Calculated properties

ScFe4As2 (P4_2/mnm) by GGA-PBEsol → transverse speed of sound in a polycrystal 3.184 km/s, elastic Debye temperature 452.9 K